First-principles data

According to HSE06 on r²SCAN+rVV10 geometries, zinc blende ZnO with S on 2.08% of the anion sites (stress-free, Zn48O47S cell) (remark: not checked against measurements) has a total energy relative to the wurtzite structure of 21.4 meV per formula unit.
According to RPBE on rescaled r²SCAN geometries, Cl trapped at a vacancy of O in RuO2 (space group P42/mnm) (Cl next to 3 Ru and 5 O, including the vacancy's formation, Cl taken from Cl2 gas, removed O referred to the pure element) (remark: not checked against measurements; run without spin, though r2SCAN would give the crystal moments) has a heat of solution without zero-point correction of 2.65 eV and an energy of dissolution (r2SCAN ZPVE included) of 2.70 eV.
At the r²SCAN+rVV10 level, (001)-oriented polar orthorhombic Hf0.5Zr0.5O2 (space group Pca2_1) between short-circuited (110)-oriented tungsten electrodes (N = 8 cation planes, ordered alloy, bcc W strained to the film, abrupt monodomain model, polarization counted from cubic fluorite, pointing away from the bottom interface, one added H between cation planes 1 and 2 counted up from the bottom, one per 79 Å², neutral supercell) (remark: not checked against measurements) shows a closest H–Zr separation for the added H after ionic relaxation of 2.44 Å, a closest H–O separation for the added H after ionic relaxation of 0.98 Å and a closest H–Hf separation for the added H after ionic relaxation of 2.46 Å.
At the r²SCAN+rVV10 level, the band of the skeletal bend at CH bonded to two C and Hf (the lower in wavenumber of 2 such; 2 modes per cell) at the reacting site after the step O-Hf(C5H5)(NMe2)(OH)* + H2O → O-Hf(C5H5)(OH)2* + HNMe2 (earlier: HfCp(NMe2)3 binds at O-H and loses NMe2 as HNMe2, then H2O replaces the grafted group's NMe2 with OH, releasing HNMe2) on α-cristobalite SiO2(101) with 4.9 single silanols per nm² (1.6 nm² cell) (remark: not checked against measurements; the product may have lower forms) shows an out-of-plane IR intensity per cell of 0.3 km/mol.